DFT results

Q: What does r2SCAN+rVV10 shifted to the HSE06 gap give for ScAs3S6 [P21/m]?
A: The refractive index n (λ → ∞) is 3.14, the clamped-ion dielectric permittivity ε(∞) is 9.87, the 589 nm refractive index is 3.77, the optical anisotropy Δn in the long-wavelength limit is 0.403, the Δn(589 nm) is 0.806 and the direct absorption edge (α = 1 μm⁻¹) is 1.86 eV.

Q: What does r2SCAN+rVV10 shifted to the HSE06 gap give for C16H12CdN2O8 [P2/c]?
A: The refractive index n (λ → ∞) is 1.70, the clamped-ion dielectric permittivity ε(∞) is 2.88, the 589 nm refractive index is 1.73, the optical anisotropy Δn in the long-wavelength limit is 0.273, the Δn(589 nm) is 0.305 and the Abbe no. is 26.

Q: What does r2SCAN shifted to the HSE06 gap + spin-orbit coupling give for the cadmium iodide CdI2 [R-3m]?
A: The refractive index n (λ → ∞) is 2.24, the clamped-ion dielectric permittivity ε(∞) is 5.00, the 589 nm refractive index is 2.35, the optical anisotropy Δn in the long-wavelength limit is 0.032, the Δn(589 nm) is 0.035 and the Abbe no. is 14.
Experimentally, CdI2 (phase not stated) has a refractive index of 2.7 (at 600 nm), an electronic permittivity of 4.6 (in the basal plane, infrared reflectivity) and a size of the birefringence of 0.2 (single crystal, at 650 nm, approximate, uniaxial negative).

Q: What does r2SCAN shifted to the HSE06 gap give for Ba2P6O17 [P2_1]?
A: The refractive index n (λ → ∞) is 1.59, the clamped-ion dielectric permittivity ε(∞) is 2.54, the 589 nm refractive index is 1.60, the optical anisotropy Δn in the long-wavelength limit is 0.014, the Δn(589 nm) is 0.014 and the Abbe no. is 80.

Task: estimate the r2SCAN+rVV10 shifted to the HSE06 gap result for Ca3SbP [Cmcm].
Answer: refractive index n (λ → ∞) 2.84, clamped-ion dielectric permittivity ε(∞) 8.07, 589 nm refractive index 3.34, optical anisotropy Δn in the long-wavelength limit 0.126, Δn(589 nm) 0.392 and direct absorption edge (α = 1 μm⁻¹) 1.39 eV

Task: estimate the r2SCAN+rVV10 shifted to the HSE06 gap result for K8OBr3Cl3 [R-3m].
Answer: refractive index n (λ → ∞) 1.54, clamped-ion dielectric permittivity ε(∞) 2.37, 589 nm refractive index 1.56, optical anisotropy Δn in the long-wavelength limit 0.003, Δn(589 nm) 0.003 and Abbe no. 30

Task: estimate the r2SCAN shifted to the HSE06 gap result for Cs2NaFe(CN)6 [P21/c].
Answer: refractive index n (λ → ∞) 1.62, clamped-ion dielectric permittivity ε(∞) 2.61, 589 nm refractive index 1.64, optical anisotropy Δn in the long-wavelength limit 0.008, Δn(589 nm) 0.008 and Abbe no. 37

Task: estimate the r2SCAN+rVV10 shifted to the HSE06 gap result for CuAsO4 [C2/m].
Answer: refractive index n (λ → ∞) 2.33, clamped-ion dielectric permittivity ε(∞) 5.44, 589 nm refractive index 2.74, optical anisotropy Δn in the long-wavelength limit 0.825, Δn(589 nm) 1.268 and direct absorption edge (α = 1 μm⁻¹) 2.49 eV